First-principles data

Crystal  Symmetry  Method  Cell length a [Å]  Lattice parameter b [Å]  Cell length c [Å]
monoclinic hafnium zirconium tin sulfide (HfZr2SnS8)  C2/m  PBE  12.78  7.429  7.435